Calculated properties

compound & symmetry & system & method & remark & substitution energy [eV] \\
\hline
alpha-PbO2 & - & fluorine replacing oxygen (F_O), substitution level 1/16 & HSE06 & doubtful: it includes the strain energy of another functional's geometry & -2.03 \\
hafnon (HfSiO4) & - & gold replacing hafnium (Au_Hf), substitution level 1/8 & r²SCAN & doubtful: it includes the strain energy of another functional's geometry & 15.35 \\
Hf-Pt-Cu compound HfPt6Cu & #123 & zinc replacing copper (Zn_Cu), substitution level 1/4 & HSE06 & - & -1.30 \\
Ag-Al compound AgAl7 & #225 & palladium replacing silver (Pd_Ag), substitution level 1/4 & mBEEF & doubtful: it includes the strain energy of another functional's geometry & -1.84 \\
mercury zinc telluride Hg3Zn2Te5 & #8 & selenium replacing tellurium (Se_Te) (site 4 of 5), substitution level 1/15 & PBEsol & - & -0.13 \\
manganese tungsten oxide MnWO4 & #2 & copper replacing manganese (Cu_Mn), substitution level 1/6 & r²SCAN & - & 2.92 \\
Mn11Si5 & Pm-3m & As substituting for Si (site 1 of 3), 1 in 10 & PBEsol & doubtful: the cells may be in different spin or electronic states, so their differences needn't come from the stated change & 1.21 \\
barium calcium hafnium oxide BaCaHf2O6 & #44 & chlorine replacing oxygen (Cl_O) (site 2 of 3), substitution level 1/18 & SevenNet-0 (machine-learned potential) & - & 3.64 \\
CuNO3 & R-3c & Cd substituting for Cu, 1 in 8 & LDA & doubtful: it includes the strain energy of another functional's geometry & -0.37 \\
Pt-Pd-Al compound Pt2PdAl & #69 & germanium replacing aluminum (Ge_Al), substitution level 1/8 & r²SCAN & - & 1.32 \\
bismuth indium sulfide Bi3InS6 & #8 & antimony replacing bismuth (Sb_Bi) (site 3 of 3), substitution level 1/9 & rVV10 & - & 0.28 \\
yttrium boride YB6 & #221 & phosphorus replacing boron (P_B), substitution level 1/48 & PET-MAD-S 1.6 (machine-learned potential) & - & 3.28 \\
ZrS3 & P21/m & Ga substituting for S (site 2 of 3), 1 in 36 & PET-OMat-S+D3(BJ) (machine-learned potential) & - & 1.05 \\
ZrP2S6 & #84 & lead replacing phosphorus (Pb_P), substitution level 1/8 & LDA & - & 2.86 \\
Ge6Si5C3 & Cm & N substituting for C (next to 4 Ge), 1 in 6 & PET-OMat-S (machine-learned potential) & - & -0.41 \\
CdPb5Se3Te3 & #1 & antimony replacing tellurium (Sb_Te) (next to 1 Cd and 5 Pb), substitution level 1/6 & HSE06 & - & 1.62 \\
NaAgTl2F6 & R3 & Br substituting for F (2-fold site), 1 in 18 & optB88-vdW & doubtful: it includes the strain energy of another functional's geometry & 1.64 \\
Pb4Se3Te & #44 & antimony replacing lead (Sb_Pb) (site 2 of 3), substitution level 1/16 & r²SCAN & doubtful: this method may have relaxed the cell to another structure than the given one & 1.61 \\
tantalum palladium sulfide Ta2PdS6 & #12 & tungsten replacing tantalum (W_Ta), substitution level 1/6 & vdW-DF-cx & doubtful: it includes the strain energy of another functional's geometry & 1.67 \\
Mo-Al compound Mo3Al8 & #12 & lithium replacing aluminum (Li_Al) (site 4 of 4), substitution level 1/24 & HSE06 & - & 1.43 \\
Mg-La-Pd-Au compound Mg4La2PdAu & #38 & platinum replacing gold (Pt_Au), substitution level 1/4 & PBEsol & - & -0.72 \\
Pt-Pd-Bi compound PtPd3Bi8 & #148 & cadmium replacing bismuth (Cd_Bi) (next to 1 Bi and 3 Pd), substitution level 1/16 & HSE06 & - & 0.41 \\
Zr-Zn-In-Al compound ZrZnInAl & #47 & magnesium replacing indium (Mg_In), substitution level 1/8 & PBEsol & doubtful & 0.07 \\
hafnium titanium nitride HfTiN2 & #166 & carbon replacing nitrogen (C_N), substitution level 1/14 & r²SCAN & - & 1.34 \\
hafnium niobium vanadium carbide Hf2Nb2VC5 & #160 & molybdenum replacing vanadium (Mo_V), substitution level 1/4 & r²SCAN & - & 0.73 \\
delta-Sb2Te & - & beryllium replacing antimony (Be_Sb) (site 1 of 3), substitution level 1/24 & HSE06+D3(BJ) & - & 1.25 \\
ZrMo2O8 & C2/m & Hf substituting for Zr, 1 in 4 & MS1 & doubtful: it includes the strain energy of another functional's geometry & -0.83 \\
Ru-Rh-Ga compound RuRhGa2 & #123 & silver replacing rhodium (Ag_Rh), substitution level 1/8 & r²SCAN & - & 1.63 \\
NiAs-type TiS & - & antimony replacing titanium (Sb_Ti), substitution level 1/18 & r²SCAN & - & 5.48 \\
K2H6PbO6 & #148 & selenium replacing oxygen (Se_O), substitution level 1/24 & optB88-vdW & doubtful: it includes the strain energy of another functional's geometry & 3.12 \\
Sn3HfS7Se & #8 & arsenic replacing sulfur (As_S) (site 5 of 7), substitution level 1/14 & LDA & doubtful: it includes the strain energy of another functional's geometry & 2.03 \\
tantalum molybdenum sulfide TaMoS4 & #187 & iodine replacing sulfur (I_S) (next to 3 Mo), substitution level 1/16 & rev-vdW-DF2 & - & 1.18 \\